P21/c monoclinic phase of ZrO2 with Al dopants on 6.25% of cation sites and Ta co-dopants on 6.25%, relaxed lattice parameters and positions (zero stress), one Zr28Al2Ta2O64 SQS, no configurational averaging
functional: r²SCAN+rVV10
O effective coordination number: 3.3
average bond length of O: 2.116 angstrom

P21/c monoclinic phase of ZrO2 with Al dopants on 12.5% of cation sites and Ta co-dopants on 12.5%, relaxed lattice parameters and positions (zero stress), one Zr24Al4Ta4O64 SQS, no configurational averaging
functional: r²SCAN+rVV10
O effective coordination number: 3.2
average bond length of O: 2.090 angstrom

beryllium-doped o-Hf0.5Zr0.5O2 (Pbcn), dopant content 3.12% of cation sites, compensating oxygen-vacancy content 1.56% of oxygen sites, relaxed lattice parameters and positions (zero stress), one Zr16Hf15BeO63 SQS, no configurational averaging
functional: r²SCAN+rVV10
O effective coordination number: 2.8
average bond length of O: 2.061 angstrom

Lu,Ta-codoped polar orthorhombic ZrO2 (Pca2₁) with 12.5% Lu and 12.5% Ta on the cation sites, relaxed lattice parameters and positions (zero stress), one Zr24Lu4Ta4O64 SQS, no configurational averaging
functional: r²SCAN+rVV10
O effective coordination number: 3.3
average bond length of O: 2.134 angstrom

monoclinic Hf0.5Zr0.5O2, space group P21/c, doped with samarium (18.8% of cation sites) and containing 4.69% compensating oxygen vacancies, relaxed lattice parameters and positions (zero stress), one Hf13Zr13Sm6O61 SQS, no configurational averaging
functional: r²SCAN+rVV10
O effective coordination number: 3.3
average bond length of O: 2.150 angstrom

Y+Nb co-substituted ZrO2 with the tetragonal P42/nmc structure (cation-site fractions: 6.25% Y, 6.25% Nb), in-plane cell vectors of the polar phase's (001) plane scaled by 0% biaxial strain, own orientation of lowest energy, one special quasi-random Zr28Y2Nb2O64 cell
functional: r²SCAN+rVV10
O effective coordination number: 3.1
average bond length of O: 2.136 angstrom

tetragonal (P42/nmc) ZrO2 with Al on 6.25% of the cation sites and Ta on 6.25% of the cation sites, clamped to the polar phase's (001) plane at +2% biaxial strain, in its own lowest orientation, one quasi-random Zr28Al2Ta2O64 cell
functional: r²SCAN+rVV10
remark: the tetragonal cell is distorted, and is tetragonal only on average
O effective coordination number: 2.9
average bond length of O: 2.092 angstrom

lanthanum and aluminum co-doped monoclinic ZrO2 (P21/c) on 6.25% and 6.25% of cation sites respectively, with 3.12% of O sites vacant for charge compensation, relaxed lattice parameters and positions (zero stress), one Zr28La2Al2O62 SQS, no configurational averaging
functional: r²SCAN+rVV10
O effective coordination number: 3.2
average bond length of O: 2.124 angstrom

monoclinic Hf0.5Zr0.5O2, space group P21/c, doped with aluminum (6.25% of cation sites) and containing 1.56% compensating oxygen vacancies, relaxed lattice parameters and positions (zero stress), one Hf15Zr15Al2O63 SQS, no configurational averaging
functional: r²SCAN+rVV10
O effective coordination number: 3.3
average bond length of O: 2.112 angstrom

P21/c monoclinic phase of ZrO2 with Y dopants on 12.5% of cation sites and W co-dopants on 6.25%, relaxed lattice parameters and positions (zero stress), one Zr26Y4W2O64 SQS, no configurational averaging
functional: r²SCAN+rVV10
O effective coordination number: 3.3
average bond length of O: 2.134 angstrom

tetragonal (P42/nmc) phase of Hf0.5Zr0.5O2 doped with Cd on 9.38% of cation sites, with 4.69% of the O sites vacant for charge compensation, relaxed lattice parameters and positions (zero stress), one Zr15Hf14Cd3O61 SQS, no configurational averaging
functional: r²SCAN+rVV10
remark: the tetragonal cell is distorted, and is tetragonal only on average
O effective coordination number: 3.5
average bond length of O: 2.153 angstrom

Ca-doped polar orthorhombic Hf0.5Zr0.5O2 (Pca2₁) with Ca on 3.12% of cation sites and charge-compensating vacancies on 1.56% of O sites, in-plane cell vectors of the polar phase's (001) plane scaled by 0% biaxial strain, own orientation of lowest energy, one special quasi-random Zr16Hf15CaO63 cell
functional: r²SCAN+rVV10
O effective coordination number: 3.4
average bond length of O: 2.137 angstrom

3.12 cat.% La + 3.12 cat.% Al co-doped tetragonal ZrO2 (P42/nmc) with compensating O vacancies on 1.56% of O sites, relaxed lattice parameters and positions (zero stress), one Zr30LaAlO63 SQS, no configurational averaging
functional: r²SCAN+rVV10
O effective coordination number: 3.2
average bond length of O: 2.138 angstrom

tetragonal (P42/nmc) phase of Hf0.5Zr0.5O2 doped with Sc on 12.5% of cation sites, with 3.12% of the O sites vacant for charge compensation, relaxed lattice parameters and positions (zero stress), one Hf14Zr14Sc4O62 SQS, no configurational averaging
functional: r²SCAN+rVV10
O effective coordination number: 3.5
average bond length of O: 2.152 angstrom

ZrO2 in the antipolar Pbca structure, dual-substituted on the cation sublattice with 3.12% Ca and 3.12% Mo, relaxed lattice parameters and positions (zero stress), one Zr30CaMoO64 SQS, no configurational averaging
functional: r²SCAN+rVV10
O effective coordination number: 3.4
average bond length of O: 2.138 angstrom

Si-doped tetragonal Hf0.5Zr0.5O2 (P42/nmc) with 6.25% of the cation sites substituted, in-plane cell vectors of the polar phase's (111) plane scaled by +3% biaxial strain, own orientation of lowest energy, one special quasi-random Hf15Zr15Si2O64 cell
functional: r²SCAN+rVV10
remark: the tetragonal cell is distorted, and is tetragonal only on average
O effective coordination number: 3.0
average bond length of O: 2.073 angstrom

Sc-doped polar orthorhombic Hf0.5Zr0.5O2 (Pca2₁) with Sc on 12.5% of cation sites and charge-compensating vacancies on 3.12% of O sites, (111) thin film under +2% biaxial strain, one quasirandom Hf14Zr14Sc4O62 supercell
functional: r²SCAN+rVV10
remark: the polar phase is strongly distorted
O effective coordination number: 3.3
average bond length of O: 2.140 angstrom

tetragonal (P42/nmc) phase of Hf0.5Zr0.5O2 doped with Al on 6.25% of cation sites, with 1.56% of the O sites vacant for charge compensation, in-plane cell vectors of the polar phase's (111) plane scaled by 0% biaxial strain, own orientation of lowest energy, one special quasi-random Hf15Zr15Al2O63 cell
functional: r²SCAN+rVV10
remark: the tetragonal cell is distorted, and is tetragonal only on average
O effective coordination number: 3.1
average bond length of O: 2.108 angstrom

polar orthorhombic (Pca21) ZrO2 with Gd on 6.25% of the cation sites, Sc on 6.25% of the cation sites and compensating vacancies on 3.12% of the O sites, stress-free, one quasi-random Zr28Gd2Sc2O62 cell
functional: r²SCAN+rVV10
remark: a more distorted form of the stress-free polar phase is lower
O effective coordination number: 3.4
average bond length of O: 2.145 angstrom

Pca2_1 ZrO2:(Gd,Ti) with 6.25% Gd and 3.12% Ti on the cation sublattice and 1.56% charge-compensating V_O on the O sublattice, relaxed lattice parameters and positions (zero stress), one Zr29Gd2TiO63 SQS, no configurational averaging
functional: r²SCAN+rVV10
O effective coordination number: 3.3
average bond length of O: 2.143 angstrom

antipolar Pbca Hf0.5Zr0.5O2 with a cation-site Sn fraction of 6.25% and an uncompensated O-site vacancy fraction of 1.56%, relaxed lattice parameters and positions (zero stress), one Hf15Zr15Sn2O63 SQS, no configurational averaging
functional: r²SCAN+rVV10
O effective coordination number: 3.4
average bond length of O: 2.139 angstrom

monoclinic Hf0.5Zr0.5O2, space group P21/c, doped with scandium (6.25% of cation sites) and containing 1.56% compensating oxygen vacancies, in-plane cell vectors of the polar phase's (001) plane scaled by -2% biaxial strain, own orientation of lowest energy, one special quasi-random Hf15Zr15Sc2O63 cell
functional: r²SCAN+rVV10
O effective coordination number: 3.4
average bond length of O: 2.112 angstrom

Li/Sc co-substituted wurtzite ZnO with cation-site fractions of 16.7% Li and 16.7% Sc, relaxed lattice parameters and positions (zero stress), one Zn32Li8Sc8O48 SQS, no configurational averaging
functional: r²SCAN+rVV10
O effective coordination number: 4.0
average bond length of O: 1.979 angstrom

Mg,W-codoped polar orthorhombic ZrO2 (Pca2₁) with 3.12% Mg and 3.12% W on the cation sites, relaxed lattice parameters and positions (zero stress), one Zr30MgWO64 SQS, no configurational averaging
functional: r²SCAN+rVV10
O effective coordination number: 3.3
average bond length of O: 2.132 angstrom